Simulation summary

compound	space group	case	functional	net magnetization [μB per atom]
LiCoF4	P21/c	FM	PBE+U	0.7